Computed values

With ωB97M-V//ωB97X-D3(BJ), we obtain for the Mg(NCO)⁻ + NCO channel of dissociative attachment to Mg(NCO)2 in the gas phase (remark: not checked against measurements) a thermochemical threshold energy at 0 K of 3.10 eV.
With CCSD(T)//ωB97X-D3(BJ), we obtain for the gas-phase dissociative electron attachment e⁻ + SiMe(NH2)3 → SiMe(NH2)2⁻ + NH2 (remark: not checked against measurements) a thermochemical threshold energy at 0 K of 3.97 eV.
Calculations on the gas-phase dissociative electron attachment e⁻ + AcOtBu → (CH3)3COC(O)CH2 + H⁻ (parent molecule: tert-butyl acetate) with r2SCAN-D4//ωB97X-D3(BJ) (remark: not checked against measurements) yield a thermochemical threshold energy at 0 K of 3.28 eV.
Calculations on ion-pair production in the gas phase (e + Ru(PF3)4 → Ru(PF3)3⁺ + PF3⁻ + e) with r2SCAN-D4//ωB97X-D3(BJ) (remark: not checked against measurements) yield a thermochemical threshold energy at 0 K of 9.48 eV.
With r2SCAN-D4//ωB97X-D3(BJ), we obtain for the H⁻ + SiFBr⁺ ion-pair channel of gas-phase SiHFBr under electron impact (remark: not checked against measurements) a thermochemical threshold energy at 0 K of 11.03 eV.
Calculations on gas-phase dissociative attachment (e + Pt(O2CH) → O2CH + Pt⁻) with CCSD(T)//ωB97X-D3(BJ) (remark: not checked against measurements) yield a thermochemical threshold energy at 0 K of 1.05 eV.
With r2SCAN-D4//ωB97X-D3(BJ), we obtain for the gas-phase dissociative ionization e⁻ + ZrCp2Me → ZrCp2⁺ + CH3 + 2 e⁻ (remark: not checked against measurements) a thermochemical threshold energy at 0 K of 8.00 eV.
Calculations on the dissociative attachment of a free electron to CCl2I2 (gas phase, products CClI2⁻ and Cl) with B2GP-PLYP-D3(BJ)//ωB97X-D3(BJ) (remark: not checked against measurements) yield a thermochemical threshold energy at 0 K of 0.53 eV.
Calculations on the gas-phase dissociative ionization e⁻ + Ru(CO)3(NCMe) → Ru(CO)3⁺ + MeCN + 2 e⁻ (NCMe: acetonitrile) with ωB97M-V//ωB97X-D3(BJ) (remark: not checked against measurements; far from the other functionals) yield a thermochemical threshold energy at 0 K of 8.50 eV.
With B2GP-PLYP-D3(BJ)//ωB97X-D3(BJ), we obtain for the gas-phase dissociative electron attachment e⁻ + GaF → Ga + F⁻ (remark: not checked against measurements) a thermochemical threshold energy at 0 K of 2.63 eV.
Calculations on the dissociative attachment of a free electron to RuOBr4 (gas phase, products RuOBr3⁻ and Br) with B2GP-PLYP-D3(BJ)//ωB97X-D3(BJ) (remark: not checked against measurements) yield a thermochemical threshold energy at 0 K of -2.08 eV.
Calculations on the gas-phase dissociative electron attachment e⁻ + ZnCpMe → ZnCp⁻ + CH3 with ωB97M-V//ωB97X-D3(BJ) (remark: not checked against measurements) yield a thermochemical threshold energy at 0 K of 1.28 eV.